Simulation summary

With r²SCAN, we obtain for HfTaH4 (I41/amd, No. 141) a D_calc of 12.38 g/cm³, an energy above the convex hull of competing phases of 32 meV atom⁻¹, an atomization energy per atom of 4.26 eV per atom and a D(EF) of 0.22 per eV per atom.

With r²SCAN, we obtain for Al2BC (R-3m, No. 166) a D_calc of 2.91 g/cm³, an energy above the convex hull of competing phases of 230 meV atom⁻¹, an atomization energy per atom of 5.21 eV per atom and a D(EF) of 0.12 per eV per atom.

Calculations on LiBeGe (P4/nmm, No. 129) with r²SCAN yield a D_calc of 3.46 g/cm³, an energy above the convex hull of competing phases of 81 meV atom⁻¹, an atomization energy per atom of 3.21 eV per atom and a D(EF) of 0.26 per eV per atom.

Calculations on TaZn2 (Fd-3m) with r²SCAN yield a D_calc of 11.86 g/cm³, an energy above the convex hull of competing phases of -32 meV atom⁻¹, an atomization energy per atom of 3.76 eV per atom and a D(EF) of 0.38 per eV per atom.

With r²SCAN, we obtain for Pb2GaNbO6 (R3m, No. 160) a D_calc of 8.74 g/cm³, an energy above the convex hull of competing phases of 40 meV atom⁻¹ and an atomization energy per atom of 5.25 eV per atom.

With r²SCAN, we obtain for Sc2MoC2N (P-3m1, No. 164) a D_calc of 5.55 g/cm³, an energy above the convex hull of competing phases of 18 meV atom⁻¹, an atomization energy per atom of 6.63 eV per atom and a D(EF) of 0.35 per eV per atom.

With r²SCAN, we obtain for Rb2W2O7 (P21/c, No. 14) a D_calc of 6.34 g/cm³, an energy above the convex hull of competing phases of -19 meV atom⁻¹ and an atomization energy per atom of 5.78 eV per atom.

With r²SCAN, we obtain for ThS2 (Fm-3m) a D_calc of 6.60 g/cm³, an energy above the convex hull of competing phases of -147 meV atom⁻¹ and an atomization energy per atom of 6.26 eV per atom. As measured, ThS2 (Pnma) has a density of 7.3 g/cm³ (pycnometry) and a cohesive energy of 6.15 eV per atom (heats of formation).